Computed values

Crystal; Symmetry; Case; Functional; Remark; Result
gaseous MnF⁺; -; sextet, cation of: manganese monofluoride; ωB97X-D3(BJ); -; "Mn partial atomic charge (Hirshfeld) 1.22 e; F partial atomic charge (Hirshfeld) -0.22 e; Hirshfeld spin population on the Mn atom 4.80; Hirshfeld spin population on the F atom 0.20"
intermediate in the aqueous oxidation of the Si-Ge bond of Si(OSiH3)(GeH3)2-GeH3 (a cluster model of SiGe under its native oxide) by HO2⁻; -; "3 further explicit waters, etchant at 1 mol/L, multistep oxidation; at this point: adduct"; ωB97M-V/SMD//B3LYP-D4; -; "Wiberg index of the scissile Si–Ge bond to the leaving group 0.91; intrinsic atomic orbital partial charge on the central silicon atom 0.69 e; q_IAO(leaving Ge) 0.19 e"
β-Si3N4; P63/m; Al on Si's site next to interstitial H, charge -1, spin 1/2, about Cs symmetry, nucleus: Si with 4 N at 1.70 to 1.75 Å, 3.0 Å from the atom with the most spin, mean of 2 alike; HSE06 hybrid DFT; this charge is never the stable one; net unpaired spin inside the atomic Voronoi polyhedron 0.000 electrons
OH-terminated amorphous HfO2 (6.7 OH nm⁻²); -; "reaction [C5H7O2]* + Hf(NMe2)4 → NMe2* + [C5H7O2]Hf(NMe2)3* (Hf(NMe2)4 = tetrakis(dimethylamido)hafnium) at a full inhibitor layer of acetylacetone (enol) (bound by Hacac + OH* → C5H7O2* + H2O; 3.3 per nm²), 1.19 nm² cell"; optB88-vdW//r2SCAN+rVV10; "not checked against measurements; a product has no bond to the surface, and might desorb; one patch of a glass that a learned potential made"; reaction energy from the separated reactants to the adsorbed products -0.85 eV
reaction between adsorbed cyclo[C(C(CH3)2)CH(O)CHC(CH2)CHCH] and adsorbed O that yields adsorbed cyclo[C(C(CH2)(CH3))CH(O)CHC(CH2)CHCH] and OH on Ru(0001); -; -; harmonic transition-state theory on optB88-vdW//rev-vdW-DF2; the same calculation in rev-vdW-DF2 missed its lab check on barriers; "log₁₀(k_1/s⁻¹), forward step, per site with θ = 1 for each adsorbed reactant, T = 200 °C 2.7; log₁₀(k_1/s⁻¹), forward step, per site with θ = 1 for each adsorbed reactant, T = 300 °C 4.5; log₁₀(k_1/s⁻¹), forward step, per site with θ = 1 for each adsorbed reactant, T = 400 °C 5.8; log10 of the reverse rate constant in s⁻¹ at 300 °C, per site at unit coverages 4.6"
palladium silicide (Pd2Si); P-62m; H in an interstitial position, another low site, H next to 3 Pd and 1 Si, 1.66 Å from the nearest ideal Pd site; r2SCAN meta-GGA; rough, from a coarse k-mesh; trace of the relaxation volume tensor 4.0 Å³
clean molybdenum (110) surface; -; ordered monolayer of the phosphonic acid C18H39O3P (R-PO(OH)2 → RPO3H* + ½ H2, R = octadecyl), 4.09 molecules per nm², 2 per cell; optB88-vdW on rev-vdW-DF2 geometries; not checked against measurements; energy change per molecule on reaction of the gas with the uncoated surface (negative if energy is released) -4.93 eV
ZrO2(-111) (monoclinic, hydroxylated, bridging OH at 4.5 nm⁻²); -; "surface Zr atom (bonded to 6 O, and to O of the adsorbate; 1.7 Å below the adsorbate-free surface's top heavy atom) beside intact adsorbed EtOH, coverage 0.75 per nm²"; r2SCAN+rVV10; a bond of the surface opens; "d_min(Zr–O) 2.08 Å; longest Zr-O bond distance 2.24 Å; distance from surface Zr to the bonded O atom of the adsorbate 2.23 Å"
Si(111) with a full layer of H, one on each top Si atom; -; etch step (*Si)3SiF + HF(g) + NH3(g) → (*Si)2SiF2 + *SiH + NH3(g) (HF breaking the Si-Si back bond, with NH3 as the proton's relay), 1.15 nm² cell; HSE06-D3(BJ)//r2SCAN+rVV10; not checked against measurements; "coadsorption energy of the two molecules before reaction (negative = bound) -0.92 eV; ΔE_r from isolated reactants to desorbed products -0.42 eV; energy of the adsorbed product state with respect to the separated reactants -0.66 eV; E_des of the gaseous product 0.24 eV"
CH3N(CH3)CHO* → CH3N(CH)CH3* + O* on Cu(111); -; -; RPBE//rev-vdW-DF2; -; saddle-point energy with respect to the gaseous reactant 2.17 eV
the reaction Zr(CH3NCH2)* → Zr* + CH3NCH2* on Si-terminated ZrSi2(021) (axes c < a < b); -; -; RPBE//rev-vdW-DF2; this method puts whole depositions too far uphill; ΔE_rxn (species adsorbed separately) 0.52 eV
a-InZnO (In:Zn = 1:3); -; "18 O atoms (those within 4 Å of the defect) at an O vacancy holding one H (charge -1; as H on metal; the missing O was bonded to 3 In and 1 Zn; nearest metals In at 1.7 Å, Zn at 2.0 Å, Zn at 2.2 Å, Zn at 2.7 Å and Zn at 3.0 Å)"; r2SCAN meta-GGA; "not checked against measurements; a learned potential made the glass; it may ionize in a larger cell; metals trap two of the electrons, and in HSE06 such forms are almost never as stable as charge +1; without the cell's charged background, about 0.2 eV higher per unit of positive charge"; average initial-state O 1s core-level binding energy shift relative to the same atoms in the defect-free structure 0.03 eV
BPSG (Si28B6P4O75 model, Si:B:P = 14:3:2); -; reaction B-O + H2O → B-OH + H-O of one molecule with one B-O bond, at one 1.38 Å bond picked as typical, with the attacked B bonded to 3 O, and the leaving O to 1 B and 1 P at an angle of 142° to the bond; r2SCAN on r2SCAN+rVV10 geometries; "the same calculation in r2SCAN+rVV10 missed its lab check on reaction energies; the glass is a bond-switching model"; overall reaction energy from the free gas molecule and guest-free glass to the product (negative if downhill) -0.20 eV
RP-structured Sr4Ti3O10; -; (001) film at -2% biaxial strain, space group Cmce, the ideal Ruddlesden-Popper cell's axes a ≤ b; GGA-PBEsol; "the same calculation in r2SCAN+rVV10 missed its lab check; r2SCAN+rVV10 missed a lab check of how strain shifts anatase's soft mode"; "soft-mode frequency ω_s in the a direction 124 cm^-1; b-axis soft-mode frequency 124 cm^-1; c-axis soft-mode frequency 191 cm^-1; ratio of the soft-mode dielectric strength to the ionic permittivity along a 0.16; b-axis soft-mode contribution normalized to the b-axis ionic dielectric constant 0.16; relative contribution of the soft mode to the lattice dielectric constant along c 0.42"
ordinary-density a-SiO2 constructed with a bond-switching algorithm; -; one Kr atom, at one cell's lowest site, centred 3.25 Å from the nearest atom of the undisturbed glass, closest contact Kr to O 3.27 Å; PBE0-D3(BJ) on r2SCAN+rVV10 geometries; "not checked against measurements; the glass is a bond-switching model"; E(host + dissolved gas) − E(host) − E(free gas) -0.32 eV
low-density non-crystalline InGaZnO4 (mass density 4.75 g/cm³); -; "O atom (neighbours Ga at 1.87 Å (which has 4 O), In at 2.14 Å (5 O), In at 2.20 Å (4 O); 3.39 Å from the defect) at an O vacancy holding one H (charge 0; as H on metal; the missing O was bonded to 1 In, 1 Ga and 1 Zn; nearest metals Zn at 1.7 Å, Ga at 1.9 Å, In at 2.8 Å, Ga at 3.2 Å and Zn at 3.7 Å)"; HSE06 on r2SCAN geometries; "not checked against measurements; a learned potential made the glass; it may ionize in a larger cell; this form is never the stable one in HSE06"; "contact hyperfine parameter for O-17 -91.0 MHz; ¹⁷O HFC tensor principal value of least magnitude -84.0 MHz; ¹⁷O hyperfine coupling A_yy (intermediate-magnitude principal value) -85.0 MHz; largest-magnitude ¹⁷O A-tensor principal component -105 MHz"
the reaction cyclo[CH2CH2CH2CH2CH2CH2CHCH]* → cyclo[CH2CH2CH2CHCH2CH2CHCH]* + H* on Rh(211); -; -; r2SCAN+rVV10//rev-vdW-DF2; "the same calculation in rev-vdW-DF2 missed its lab check; the slab's lower magnetic state isn't used"; "forward activation barrier from the adsorbed reactant 0.57 eV; saddle-point energy with respect to the gaseous reactant -1.87 eV"
the gas-phase reaction Ru(C2H5)Cp(CO)2 + cyclo[OSiH2OSiH2] → Ru(OSiH2OSiH2CH2CH3)Cp(CO)2; -; "second reactant: a molecular model of a siloxane ring of two Si; surface modeled: silica"; ωB97X-D3(BJ); -; "ΔS of reaction at 1 bar and 298 K -146.1 J/(mol K); zero-point vibrational energy contribution to the heat of reaction 1.2 kJ/mol"
two-atom system of uncharged Ta and Tl in free space; -; lowest electronic state found, relative to the separate atoms; scalar-relativistic LDA; "not checked against measurements; lacks spin-orbit coupling, which matters here"; "interaction energy at a separation of 1.2 Å 134.4 eV; interaction energy at a separation of 1.3 Å 87.82 eV; interaction energy at a separation of 1.4 Å 57.74 eV; interaction energy at a separation of 1.5 Å 37.96 eV; interaction energy at a separation of 1.6 Å 24.82 eV; interaction energy at a separation of 1.8 Å 9.788 eV"
ordered In0.125Al0.875N; Cm; Ru replacing Al, an ordered alloy, on the 4b site with 4 N neighbours at a mean 1.90 Å, with chemical potentials relative to the elements of -0.97 eV for Ru and -3.06 eV for Al; r2SCAN with HSE06 band edges; not checked against measurements; "E_form at the VBM (q = +2) 0.74 eV; E_form at the VBM (q = +1) 1.81 eV; E_form at the VBM (q = 0) 4.41 eV; E_form at the VBM (q = -1) 7.80 eV; E_form at the VBM (q = -2) 12.06 eV; formation energy with the Fermi level at midgap 4.07 eV"
(111)-oriented germanium in which every top surface atom carries one Cl atom; -; etch step (*Ge)3GeCl + H2O(g) + H2O(g) → (*Ge)3Ge(OH) + HCl(g) + H2O(g) (H2O replacing Cl, with a second H2O as the proton's relay), 1.25 nm² cell; HSE06-D3(BJ)//r2SCAN+rVV10 with a ωB97M-V cluster correction; not checked against measurements; "coadsorption energy E_coads of both reactant molecules (negative = bound) -0.42 eV; relative energy of the separated products (separated reactants = 0) 0.56 eV; energy change on forming the adsorbed products from the separated reactants -0.03 eV; combined desorption energy of the two volatile products 0.59 eV"
Pb2ZrTiO6; R3m; interstitial Cu; r2SCAN with HSE06 band edges; "a lower state may be missing; a further charge may be stable"; highest stable charge state 3 e
clean Pt(111) surface versus an a-HfO2 surface with 6.7 OH groups per nm²; -; "initial uptake of MoO2Cl2 after the inhibitor 3-hexyne (100 Pa; a full layer wherever it stays), precursor at 10 Pa"; transition-state theory on optB88-vdW//r2SCAN+rVV10 (no better than guessing on published processes); "r2SCAN+rVV10 missed its lab check on sticking probabilities; first steps on ideal surfaces, not a film's selectivity; one patch of a glass that a learned potential made; the limits are for a further step that takes 1 s or no time; this approach missed its lab check on selectivity; uptake on Pt(111) is rough"; "lower bound on the uptake rate on Pt(111) relative to that on HfO2 at 250 °C, as log10 -29.3; lower bound on the uptake rate on Pt(111) relative to that on HfO2 at 400 °C, as log10 -26.6; lower bound on the uptake rate on Pt(111) relative to that on HfO2 at 550 °C, as log10 -24.8; upper limit of the common logarithm of the uptake rate on Pt(111) divided by that on HfO2, 250 °C -19.6; upper limit of the common logarithm of the uptake rate on Pt(111) divided by that on HfO2, 400 °C -16.2; upper limit of the common logarithm of the uptake rate on Pt(111) divided by that on HfO2, 550 °C -13.9"
anatase cell of 8 TiO2 units with lutetium replacing 1 of the titanium atoms and 1 H in the interstices; -; lowest arrangement found, stress-free, space group Cm, the ideal anatase cell's axes a ≤ b; GGA-PBEsol; "the same calculation in r2SCAN+rVV10 missed its lab check; the cell is polar, so this may be a frozen ferroelectric's response"; "soft-mode frequency ω_s in the a direction 124 cm^-1; b-axis soft-mode frequency 51 cm^-1; c-axis soft-mode frequency 264 cm^-1; ratio of the soft-mode dielectric strength to the ionic permittivity along a 0.14; b-axis soft-mode contribution normalized to the b-axis ionic dielectric constant 0.31; relative contribution of the soft mode to the lattice dielectric constant along c 0.12"